Formula, Symmetry, Case, expt., Method, Remark, Result
Mg₂Zn, P6̄2m, "(101̄0)-oriented surface, film thickness 4.6 Å", -, DFT-PBE, -, density of states within about 0.2 eV of the Fermi energy 0.561 states/eV per atom
ZrPtSi, Pnma, "(010)-oriented surface, film thickness 3.9 Å", -, DFT-PBE, -, electron work function 4.28 eV
Ru, Fm-3m, "(111) surface, 13.2 Å film", -, DFT (LDA), -, density of states within about 0.2 eV of the Fermi energy 1.327 states/eV per atom
Hf₂SnS₆, C2/m, "2D slab, 2-layer stack", -, PBE+D3(BJ), -, E_vac − E_VBM 6.52 eV
GaAlO₃, R3̄, "(0001)-oriented surface, film thickness 8.8 Å", -, DFT-PBE, doubtful: it includes the strain energy of another functional's geometry, specific surface energy 1.09 J m⁻²
ordered Sn₀.₃₇₅Si₀.₆₂₅, P4̄3m, "neutral Li at an interstitial site, in the tin-rich limit, using a cell of 32 atoms", -, DFT-PBEsol, doubtful: it includes the strain energy of another functional's geometry, defect formation energy -0.06 eV
W2Co2BAs, Pmn21, "(100) surface, 6.8 Å film", -, DFT (LDA), doubtful: it includes the strain energy of another functional's geometry, specific surface energy 2.97 J m⁻²
ordered Hf₀.₂₅Zr₀.₇₅Al₃, Amm2, -, -, SCAN, -, density of states within about 0.4 eV of the Fermi energy 0.276 states/eV per atom
ordered CoGe₀.₅Si₀.₅, P2₁, "(001)-oriented surface, film thickness 4.5 Å", -, DFT (LDA), -, avg. NN distance rNN 2.243 Å; film thickness t from the outermost nuclear positions 3.638 Å; smallest interatomic separation 2.178 Å
ZrBr4, P2/c, -, -, r²SCAN+D3(BJ), doubtful, directional harmonic mean hole mass ⟨1/mh*⟩⁻¹ 1.265 m0
1T-hafnium diselenide, -, "2D slab, 2-layer stack", -, PBE+D3(BJ), -, E_vac − E_VBM 5.44 eV
hafnium ditelluride, P3̄m1, -, -, DFT-PBE, -, density of states within about 0.4 eV of the Fermi energy 0.273 states/eV per atom
lithium magnesium nitride, Pnma, "(001)-oriented surface, film thickness 5.0 Å", -, DFT-PBEsol, -, electron work function 2.82 eV
disilicon dinitride oxide, -, "slab cut parallel to the (110) plane, roughly 14 angstroms thick", -, HSE06@PBE, -, E_vac − E_VBM 7.68 eV
ordered Cs₀.₅Rb₀.₅Cl, P4/mmm, -, -, DFT-HSE06, -, calculated largest Eg near the Fermi energy 6.018 eV; calculated energy gap between occupied and unoccupied states 6.018 eV
Ge₃Bi₂Te₆, Cm, "substitutional B impurity at the Ge site (site 2 of 3), site fraction 1/9", -, DFT (LDA), doubtful: it includes the strain energy of another functional's geometry, substitutional energy 2.21 eV
ordered W₀.₅Mo₀.₅STe, -, "2D slab, at an in-plane biaxial strain of +2.4%", -, HSE03, -, calculated largest Eg near the Fermi energy 1.416 eV; calculated energy gap between occupied and unoccupied states 1.416 eV
Cd2SSe, P-4m2, -, -, PET-OMat-S+D3(BJ) (machine-learned potential), -, bulk modulus K 54 GPa
alpha-Ta2C, P-3m1, "(10-10) surface, 8.1 Å film", -, DFT-PBE, -, density of states within about 0.2 eV of the Fermi energy 0.833 states/eV per atom
Li₂HOI, Pnma, -, -, HSE06@PBE, -, calculated energy band gap 5.41 eV
PbF2, -, "(001) film, about 8 Å thick, with Cd for the outermost Pb", -, DFT-HSE06, -, CBM depth below vacuum 3.04 eV
ordered AgAl₀.₅In₀.₅, Pmm2, -, -, LDA (VWN), doubtful: it includes the strain energy of another functional's geometry, mixing energy relative to AgAl and AgIn in the P6̄m2 structure 24.11 meV per atom
tin monoxide, Pmn2₁, "2D slab, 2-layer stack", bulk SnO (P4/nmm): smallest direct gap 2.27 eV, optB88-vdW, -, calculated lowest direct band-gap energy E_dir 2.681 eV
GaSbP₂, Ima2, "(100)-oriented surface, film thickness 9.6 Å", -, PET-OMat-S (machine-learned potential), -, specific surface energy 0.61 J m⁻²